crystal, space group, case, theory, remark, result
"Ca–Ir pair (neutral atoms, isolated)", -, "head-on impact, CM-frame energies, lowest electronic state obtained", scalar-relativistic ωB97M-V, not checked against measurements, distance of closest approach r_0 at E = 300 eV 0.847 angstrom; distance of closest approach r_0 at E = 1000 eV 0.623 angstrom; distance of closest approach r_0 at E = 3000 eV 0.4421 angstrom
amorphous 1:3:6 indium-gallium-zinc oxide, -, "O atom (bonded to 1 Ga and 2 Zn; 2.81 Å from the defect) at an O vacancy (charge +2; the missing O was bonded to 2 Ga and 1 Zn; nearest metals Ga at 1.8 Å, Zn at 2.0 Å, Ga at 2.7 Å, Zn at 3.0 Å and Zn at 3.5 Å)", HSE06 on r2SCAN geometries, "such values missed their lab check; a learned potential made the glass; includes a lasting rearrangement of the glass; the sign means little, as η is near 1", nuclear quadrupole coupling constant C_Q of ¹⁷O 3.87 MHz
α-quartz SiO2, P3221, "Ge on Si's site next to P on Si's site, charge 0, spin 1/2, about C1 symmetry, nucleus: O with 1 Si at 1.61 Å and 1 Ge at 1.83 Å, 1.83 Å from the atom with the most spin", PBEsol on HSE06 geometries, "this charge is never the stable one; the sign means little, as η is near 1", electric quadrupole interaction constant eQV_zz/h of O-17 -4.18 MHz
"thermal ALD, film: IrAl, starting surface: IrAl(110), mixed Al/Ir termination, pulse sequence: Ir(CH2CHCH2)3, Al(CH3)2Cl, H2", -, "doses: 10 Pa for 2 s then 100 Pa for 10 s then 100 Pa for 10 s, with 5 s purges", a mean-field microkinetic model on optB88-vdW//rev-vdW-DF2 (worse than guessing on published processes), "this model missed its lab check; the model has no sink for the precursor's carbon, so any that stays limits growth; some by-products' volatility is assumed; self-limited growth", net areal density of Al atoms added per cycle at 300 °C 1.4 atoms/nm²; net areal density of Ir atoms added per cycle at 300 °C 1.3 atoms/nm²; net areal density of Al atoms added per cycle at 400 °C 1.1 atoms/nm²; net areal density of Ir atoms added per cycle at 400 °C 0.94 atoms/nm²
zinc-blende AlAs, "F-43m, No. 216", "Cu interstitial defect, +1 charge state, 1 × 10²⁰ defects per cm³, at 300 K within the relaxation time approximation, excluding scattering by free carriers", PBEsol (partly with r2SCAN force constants) + T-matrix and Boltzmann transport, the same calculation in r2SCAN missed its lab check on dopants that give free carriers; the defect's scattering is probably a little low, 50% accumulation frequency of the lattice thermal conductivity 1.4 THz; Λ_ph at 50% cumulative κ_ph 200 nm
CuAl, C2/m, "(100) surface, outer planes as cut: Al/Al/Cu/AlCu at depths of 0.0/0.3/0.5/1.5 Å, axes: 12.1 × 4.1 × 6.9 Å", r2SCAN+rVV10//rev-vdW-DF2, not checked against measurements, specific surface energy (at mid-range chemical potentials) 1.83 J/m2
cleavage by aqueous HCl of the Zr–N bond in a ZrF3-NHZr(OH)3 cluster modeling the oxidized surface of zirconium nitride, -, "via initial addition of the incoming ligand to the metal, 1 M etchant as a preformed complex, 3 added explicit waters", LC-ωPBE-D3(BJ)/SMD//B3LYP-D4, "this method missed its lab check; includes the metal's uptake of water; the metal may hold too few waters; forms with a further bridge, which can be much lower, were left out", "complexation free energy at 25 °C (reactant complex minus separated reactants) -180.5 kJ/mol; Gibbs energy of activation Δ‡G for TS1 measured from the isolated reactants (formation of the Zr-Cl bond, 25 °C) -148.4 kJ/mol; relative free energy of the pre-cleavage intermediate carrying a new non-aqua ligand on the metal (25 °C, sum of isolated reactants set to zero) -203.1 kJ/mol; ΔG‡(TS2) with respect to the separated reactants for Zr–N bond scission at 25 °C -136.5 kJ/mol; G_rel of the product complex (25 °C, reference: infinitely separated reactants) -242.5 kJ/mol"
GaF3(01-12) at its fivefold site, -, "reaction GaCl2* + F* → Ga vacancy + GaFCl2(g) at a top Ga atom (originally bonded to 5 F), 2.01 nm² cell", rev-vdW-DF2//r2SCAN+rVV10, not checked against measurements; a state may be metastable, energy to desorb the etch product 2.83 eV
amorphous In-Zn oxide (In:Zn = 1:1), -, "O atom (bonded to 2 In and 2 Zn; 2.80 Å from the defect) at interstitial H (charge -1; as H on metal; nearest metals In at 1.8 Å, In at 2.0 Å, In at 2.9 Å, In at 2.9 Å and In at 3.0 Å)", HSE06 on r2SCAN geometries, such values missed their lab check; a learned potential made the glass; usually not the lowest form at this charge, nuclear quadrupole coupling constant C_Q of ¹⁷O -1.34 MHz
second transition state in the aqueous cleavage of the Si-O bond of SiF3-OSi(OH)2F (a cluster model of SiO2) by acid hydrolysis with H3O⁺, -, "3 further explicit waters, etchant at 1 mol/L, associative path; at this point: 2 H transfers", ωB97M-V/SMD//B3LYP-D4, -, Si–O(leaving group) Wiberg bond index 0.66; IAO net charge q(Si) of the central atom 2.05 e; IAO charge q(O) of the leaving atom -1.02 e
AlN(0001) with θ(NH2) = 0.75 and θ(NH3) = 0.25 per top-layer Al atom, -, "reaction N-H* + MoF6 → N-MoF5* + HF, A = 1.00 nm², P = 10 Pa", transition-state theory on rev-vdW-DF2//r2SCAN+rVV10, "this method missed its lab check on sticking probabilities; a lower path may exist; a proton moves first, over the path's highest saddle; includes a surface proton's move; other bonds change too; the polar slab has an unscreened field", "log10 of the site-normalized net reaction rate in s⁻¹ at 150 °C, with competing channels neglected -3.8; log10 of the site-normalized net reaction rate in s⁻¹ at 250 °C, with competing channels neglected -3.3; log10 of the site-normalized net reaction rate in s⁻¹ at 350 °C, with competing channels neglected -2.9; log10 of the site-normalized net reaction rate in s⁻¹ at 450 °C, with competing channels neglected -2.6"
Ga-Zn-O in the amorphous phase (Ga:Zn at. ratio 1:5), -, "Zn atom (bonded to 4 O; to 3 O without the defect; 3.63 Å from the defect) at an O vacancy holding one H (charge -1; as H on metal; the missing O was bonded to 4 Zn; nearest metals Zn at 1.8 Å, Zn at 1.8 Å, Zn at 2.2 Å, Zn at 2.7 Å and Zn at 3.3 Å)", LAK on r2SCAN geometries, "such values missed their lab check; a learned potential made the glass; metals trap two of the electrons, and in HSE06 such forms are almost never as stable as charge +1", ⁶⁷Zn NMR quadrupolar coupling parameter C_Q 22.2 MHz
amorphous In-Zn oxide (In:Zn = 5:1), -, "O atom (bonded to 4 In at 2.15 to 2.31 Å) (the lower in coupling of 2 such), defect-free, quenched sample 1", r2SCAN meta-GGA, "such values missed their lab check; a learned potential made the glass; the sign means little, as η is near 1", nuclear quadrupole coupling constant C_Q of ¹⁷O 2.39 MHz; quadrupole asymmetry parameter η 0.96
interstitial H in amorphous Ga2O3, -, "180-atom sample no. 1, Fermi level at the conduction band minimum, against ½H2", HSE06 (relaxed in HSE06), a learned potential made the glass; not checked against measurements, "defect formation energy at the lowest-energy site, q = +1 -0.19 eV; E_form at the most stable site (q = -1, hydride only for q = -1) 0.27 eV; E_form at the most stable site (OH beside 2 trapped e⁻, q = -1) 0.00 eV"
the bcc Mo(110) / 7.2 Cl atoms per nm² / hcp Ru(0001) junction, -, "listed from the bottom up, matched at 14:15 surface cells, strained by up to 1.4%, each crystal's close-packed rows turned from the last one's by 11°", GGA-PBEsol, the same calculation in r2SCAN missed its lab check; an idealized interface; a lower structure may exist, work of separation at the weakest cut 2.33 J/m2
"clean Si(001)-2×1, with its top layer of Ge", -, "reaction In (adatom) + Ge (top layer) → In (top layer) + Ge (adatom) (an adatom's exchange into the top layer), 2.36 nm² cell", r2SCAN+rVV10, not checked against measurements, "E_rxn 1.10 eV; energy of reaction to the product, lowest-energy site found 0.85 eV"
gas-phase reaction CoCp(vtms)(CO) → CoCp(CO) + SiMe3(vinyl), -, vtms: vinyltrimethylsilane, ωB97M-V//PBE0-D3(BJ), "this method missed its lab check; unsure, as CCSD(T) disagrees", bond dissociation enthalpy (BDE) at 298 K 88.4 kJ/mol; Gibbs free energy of reaction at 298 K and 1 bar 25 kJ/mol; Gibbs free energy of reaction at 500 K and 1 bar -19 kJ/mol; Gibbs free energy of reaction at 700 K and 1 bar -63 kJ/mol
TaAs, I41md, "free-standing 1.28 nm diameter [110] nanowire, 36 atoms per repeat, as Ta18As18", r2SCAN meta-GGA, partly reconstructed from the ideal cut, mean bond-length relaxation (d_relaxed − d_ideal)/d_ideal from the ideal cut 5.0 %; maximum internuclear distance across the wire 13.4 angstrom
MoOI2 adsorbed on Mo(110), -, -, detailed balance with unit sticking on r2SCAN+rVV10//rev-vdW-DF2, "the same calculation in rev-vdW-DF2 missed its lab check on binding energies; some starts fell apart, so it may be short-lived", log10 k_des(200 °C) in s⁻¹ -49.6; log10 k_des(300 °C) in s⁻¹ -37.6; log10 k_des(400 °C) in s⁻¹ -29.3
*CHNCHC → *CCHNC + *H on the Co/Si-terminated CoSi(100) facet, -, -, optB88-vdW//rev-vdW-DF2, the same calculation in rev-vdW-DF2 missed its lab check, barrier height from the adsorbed reactant to the transition state 1.02 eV
gas-phase dissociative ionization e⁻ + FeCp2 → FeCp + Cp⁺ + 2 e⁻, -, -, B2GP-PLYP-D3(BJ)//ωB97X-D3(BJ), not checked against measurements; a ground state's spin is unsure, thermochemical threshold E_th(0 K) 12.93 eV
rutile TiO2–SiO2 with (001) superlattice ordering, -, "3 and 3 cation planes in turn, stress-free, space group Amm2", r2SCAN+rVV10, not checked against measurements, O weight at the valence band maximum (VBM) 0.99; Ti weight at the conduction band minimum (CBM) 0.89; O weight at the conduction band minimum (CBM) 0.10
amorphous 2:2:1 indium-gallium-zinc oxide, -, "O atom (bonded to 1 In, 1 Ga and 1 Zn; 3.42 Å from the defect) at interstitial H (charge +1; as a hydroxyl; nearest metals Zn at 2.5 Å, Zn at 2.7 Å, Ga at 2.8 Å, In at 2.8 Å and In at 2.9 Å)", r2SCAN meta-GGA, such values missed their lab check; a learned potential made the glass, nuclear quadrupole coupling constant C_Q of ¹⁷O 4.51 MHz; quadrupole asymmetry parameter η 0.60
bare TiN(100), -, "reaction W(CO)6 → W(CO)5* + CO* at a full inhibitor layer of butanethiol (bound by BuSH → C4H9S* + ½ H2; 5.6 per nm²), 1.78 nm² cell, gas at 10 Pa", transition-state theory on r2SCAN+rVV10, "not checked against measurements; from a constrained structure, not a true saddle; its electronic state is in doubt; the final products' energy is unknown; the inhibitors move aside, over an unknown barrier; the reference layer relaxed to a lower form; with estimated vibrations", "log10 of the site-normalized net reaction rate in s⁻¹ at 150 °C, with competing channels neglected -62.7; log10 of the site-normalized net reaction rate in s⁻¹ at 250 °C, with competing channels neglected -51.1; log10 of the site-normalized net reaction rate in s⁻¹ at 350 °C, with competing channels neglected -43.2"
gaseous Mo(NMe2)3, -, name: tris(dimethylamido)molybdenum, ωB97M-V//ωB97X-D3(BJ), a ground state's spin is unsure, change in cation energy upon geometry optimization from the neutral structure -1.50 eV
"wz-AlN:Sr,Si with 4.17% Sr and 4.17% Si as percentages of all cation sites", -, "unstressed single-domain crystal, disorder represented by a single Al44Sr2Si2N48 quasirandom cell", r2SCAN+rVV10, not checked against measurements, "e33 1.50 C/m2; e31 -0.51 C/m2; e15 -0.37 C/m2; piezoelectric modulus e31,f of a laterally clamped film -0.96 C/m2"
SiCl2OH* dissociation to SiCl2* + OH* on Mo3Si(110)-Si, -, -, r2SCAN+rVV10//rev-vdW-DF2, not checked against measurements, energy of reaction with all species adsorbed separately 0.37 eV
t-phase HfO2 (P42/nmc) with 6.25% Y (cation-site basis) and 1.56% compensating O vacancies (O-site basis), -, "epitaxially strained to the (111) plane of the polar phase at -1% biaxial strain, in its own lowest-energy orientation, single Hf30Y2O63 SQS", DFT-LDA, "the same calculation in r2SCAN+rVV10 missed its lab check; the tetragonal cell is distorted, and is tetragonal only on average", "⟨ε^S⟩, static relative permittivity 31.1; static permittivity normal to the film at fixed strain, with its fourfold axis at about 55° to the film's normal 29.7; lowest principal clamped static permittivity ε^S 21.3; intermediate principal clamped static permittivity ε^S 31.8; ε_max^S (static, largest principal value) 40.3"
reaction cyclo[CH2CHCHCHCHCH]* → C6H6* + H* on Al-terminated RuAl(100), -, -, rev-vdW-DF2, -, "d_TS(C-H), breaking bond 1.70 angstrom; modulus of the imaginary harmonic frequency of the transition structure on a rigid slab 549 cm-1; transition-state net Bader charge of the adsorbate -0.90 e; ZPE correction to the forward barrier -0.10 eV"
α-GaN, -, "defect pair of Ga-site B and a missing Ga atom, charge -3, atom: N with 1 B at 1.50 Å and 2 Ga at 1.90 Å, 1.5 Å from the defect", r2SCAN ΔSCF, such values missed their lab check, "N 1s core-level shift (CLS) referenced to the ideal bulk crystal -2.22 eV; N 1s BE shift due to initial-state effects, relative to the perfect lattice -2.40 eV; final-state contribution to the N 1s core-level shift relative to the perfect crystal 0.18 eV"
"SiBr4 adsorbed on the clean, buckled-dimer Si(100)-p(2×2) surface", -, "molecular adsorption, coverage 0.85 nm⁻²", RPBE-D3//r2SCAN+rVV10, "the same calculation in r2SCAN+rVV10 missed its lab check; at best metastable, as a reacted form is lower in r2SCAN+rVV10", binding energy to the surface (negative if bound) -0.50 eV
Ga-Zn-O in the amorphous phase (Ga:Zn at. ratio 2:1), -, "O atom (bonded to 2 Ga and 1 Zn at 1.86 to 1.98 Å), non-defective cell, melt-quench realization 1", LAK on r2SCAN geometries, such values missed their lab check; a learned potential made the glass, nuclear quadrupole coupling constant C_Q of ¹⁷O 3.43 MHz